Simulation summary

Compound & Case & Functional & Remark & Result \\
\hline
pristine TiN(100) & MoO2Br2 adsorbed on a full inhibitor layer of butanethiol (bound by BuSH → C4H9S* + ½ H2; 5.6 per nm²), A = 1.78 nm² per cell & r2SCAN+rVV10 & the reference layer relaxed to a lower form & closest O···H contact, O of the molecule to H of an inhibitor 2.49 angstrom; Δz of the precursor's Mo from the undisturbed layer's top heavy atom, positive above it 3.1 angstrom; net Bader charge of the adsorbed molecule -0.22 e \\
bare Mo(110) & MoO2Cl2 adsorbed on a full inhibitor layer of acetylacetone (enol) (bound by Hacac → C5H7O2* + ½ H2; 3.3 per nm²), 1.54 nm² cell & r2SCAN+rVV10 & the adsorbed precursor is ionized, so this holds only at about one per cell & closest O···H contact, O of the molecule to H of an inhibitor 2.43 angstrom; Δz of the precursor's Mo from the undisturbed layer's top heavy atom, positive above it 2.1 angstrom; net Bader charge of the adsorbed molecule -0.50 e \\
clean Cu(111) & tricarbonyl(trimethylenemethane)ruthenium adsorbed on a full inhibitor layer of 1,3-dimethylimidazol-2-ylidene (bound by IMe → C5H7N2* + ½ H2; 3.4 per nm²), A = 1.48 nm² per cell & r2SCAN+rVV10 & - & closest O···H contact, O of the molecule to H of an inhibitor 2.38 angstrom; Δz of the precursor's Ru from the undisturbed layer's top heavy atom, positive above it 2.4 angstrom; net Bader charge of the adsorbed molecule -0.08 e \\
amorphous SiO2 with 4.1 OH per nm² & MoO2Cl2 adsorbed on a full inhibitor layer of butyltrihydroxysilane (bound by Si(nBu)(OH)3 + H* → SiC4H11O2* + H2O; 2.8 per nm²), 1.45 nm² cell & r2SCAN+rVV10 & one patch of a glass that a learned potential made; the slab has a lower form & closest O···H contact, O of the molecule to H of an inhibitor 1.91 angstrom; closest Mo···O contact, Mo of the molecule to O of an inhibitor 2.26 angstrom; Δz of the precursor's Mo from the undisturbed layer's top heavy atom, positive above it -2.1 angstrom; net Bader charge of the adsorbed molecule -0.12 e \\